According to GGA-PBEsol, TaNb3Ir8 in P1 has a density of states within about 0.4 eV of the Fermi level of 0.704 states/eV per atom and an energy of mixing from TaIr2 and NbIr2 in the C2/m structure of 0.227 meV/atom.
According to GGA-PBEsol, HfZn3Ga3 in R-3m has a density of states within about 0.4 eV of the Fermi level of 0.283 states/eV per atom.
At the DFT-LDA level, AuMnSe4 in P2/m shows a density of states within about 0.4 eV of the Fermi level of 0.423 states/eV per atom, a spin polarisation near the Fermi level of -47.46 % and a largest spin moment on one atom of 2.175 μB.
According to optB88-vdW, Sr substituting for Ca (15-fold site) in Ca2Ni12P7 in P-6 (1 in 4) has a density of states within about 0.4 eV of the Fermi level of 0.557 states/eV per atom.
According to r²SCAN+rVV10, a substitutional Pb impurity at the Al site in G-phase Al12Mn (1/24 substitution) has a density of states within about 0.4 eV of the Fermi level of 0.293 states/eV per atom.
According to HSEsol, Rh4YCaGe4 in P4/mmm has a density of states within about 0.4 eV of the Fermi level of 0.290 states/eV per atom.
At the r²SCAN level, a neutral Ru vacancy defect (site 2 of 2) in Ru2WNbO8 in Pmmm (simulation box of 36 atoms) shows a density of states within about 0.4 eV of the Fermi level of 0.562 states/eV per atom.
At the GGA-PBEsol level, a substitutional Cd impurity at the Zn site in Zn3Pd2PtMg3 in P-62m (1/9 substitution) shows a density of states within about 0.4 eV of the Fermi level of 0.339 states/eV per atom.
At the SCAN+rVV10 level, AlV3 in Fm-3m (remark: doubtful: the average over energy may be far from the value at the Fermi level itself, and can even change the other way) shows a density of states within about 0.4 eV of the Fermi level of 1.018 states/eV per atom.
At the r²SCAN+D3(BJ) level, a neutral Se vacancy defect (site 5 of 5) in Pt2Ta2ZrSe10 in P-3m1 (simulation box of 45 atoms) shows a density of states within about 0.4 eV of the Fermi level of 0.324 states/eV per atom.
According to HSE, neutral Si on the Co site in CoSrSi in P4/nmm (simulation box of 24 atoms) has a density of states within about 0.4 eV of the Fermi level of 0.351 states/eV per atom.
At the GGA-PBEsol level, HfAs in Cmcm shows a density of states within about 0.4 eV of the Fermi level of 0.467 states/eV per atom.
According to GGA-PBEsol, P substituting for Te in Sc4CuTe in P21/m (12.5% P) has a density of states within about 0.4 eV of the Fermi level of 1.108 states/eV per atom.
At the HSE level, a neutral Mo vacancy defect (site 3 of 3) in Mo5Nb in C2/m (simulation box of 36 atoms) shows a density of states within about 0.4 eV of the Fermi level of 0.529 states/eV per atom.
According to r²SCAN, CaIrP in P213 has a density of states within about 0.4 eV of the Fermi level of 0.228 states/eV per atom.
According to r²SCAN, PtRh3La2P4 in C222 has a density of states within about 0.4 eV of the Fermi level of 0.503 states/eV per atom.
According to r²SCAN+SOC, TaPd6Bi in P4/mmm has a density of states within about 0.4 eV of the Fermi level of 0.484 states/eV per atom.
At the revTPSS level, a substitutional Al impurity at the Ge site in ordered W0.75Mo0.25Ge0.5Si1.5 in C2/m (25% Al doping) shows a density of states within about 0.4 eV of the Fermi level of 0.202 states/eV per atom.
According to GGA-PBEsol, a substitutional O impurity at the N site (next to 3 Nb and 3 V) in VNbHf2N4 in P3m1 (1/16 substitution) has a density of states within about 0.4 eV of the Fermi level of 0.409 states/eV per atom.
At the r²SCAN+SOC level, a substitutional Ge impurity at the In site (site 1 of 3) in In6Ir in P4/mmm (1/24 substitution) shows a density of states within about 0.4 eV of the Fermi level of 0.392 states/eV per atom.
At the GGA-PBEsol level, a substitutional Sn impurity at the In site in rock salt indium arsenide in Fm-3m (1/16 substitution) shows a density of states within about 0.4 eV of the Fermi level of 0.536 states/eV per atom.
At the r²SCAN level, a neutral Al vacancy (5-fold site) in La2Zn5Al3 in P-4m2 (30-atom cell) shows a density of states within about 0.4 eV of the Fermi level of 0.479 states/eV per atom.
According to TM, D03-ordered triiron aluminide has a density of states within about 0.4 eV of the Fermi level of 0.954 states/eV per atom, a spin polarisation near the Fermi level of -33.14 % and a largest spin moment on one atom of 2.320 μB. Measurements on it find an ordered moment of 2.14 μB (for Fe, Fe I site).
At the r²SCAN level, Nb3GaN in Cmcm shows a density of states within about 0.4 eV of the Fermi level of 0.445 states/eV per atom, a shear modulus (Hill average) of 100.2 GPa, a Young's modulus (Hill average) of 260.8 GPa, a Poisson's ratio (Hill average) of 0.302, a longitudinal speed of sound in a polycrystal of 6.527 km/s and a transverse speed of sound in a polycrystal of 3.475 km/s.
At the GFN1-xTB (tight binding) level, a substitutional As impurity at the Si site (next to 4 C) in Si2C (disilicon carbide) in I-4m2 (1/20 substitution) shows a density of states within about 0.4 eV of the Fermi level of 0.143 states/eV per atom.
According to HSE, Fe substituting for Mn in hexagonal MnCoGe in P63/mmc (25% Fe) (remark: doubtful: the cells may differ in a second way, such as a distortion that only some of them made, so their differences needn't come from the stated change) has a density of states within about 0.4 eV of the Fermi level of 0.279 states/eV per atom and a spin polarisation near the Fermi level of -11.40 %.
At the r²SCAN level, a neutral La vacancy defect (20-fold site) in Ni2PtLa in C2/m (simulation box of 36 atoms) shows a density of states within about 0.4 eV of the Fermi level of 0.692 states/eV per atom, a spin polarisation near the Fermi level of -34.14 %, a net spin moment of the cell of 5.681 μB and a largest spin moment on one atom of 0.531 μB.
According to GGA-PBEsol, a substitutional Nb impurity at the Ta site (site 2 of 3) in Ta3Li2N5 in C2/m (8.33% Nb doping) has a density of states within about 0.4 eV of the Fermi level of 0.167 states/eV per atom.
According to optB88-vdW, a substitutional Ag impurity at the Ru site in Ga5RuY in P4/mmm (1/4 substitution) has a density of states within about 0.4 eV of the Fermi level of 0.339 states/eV per atom.
According to r²SCAN, neutral Zr on the Bi site in BiZr2Sc2As in I4mm (simulation box of 30 atoms) has a density of states within about 0.4 eV of the Fermi level of 0.842 states/eV per atom.
At the GGA-PBEsol level, neutral Au on the La site in Sn4Au3AgLa2 in P-4m2 (simulation box of 30 atoms) shows a density of states within about 0.4 eV of the Fermi level of 0.378 states/eV per atom.
According to HSE, Ag3Sc2Mg2 in R-3m has a density of states within about 0.4 eV of the Fermi level of 0.455 states/eV per atom.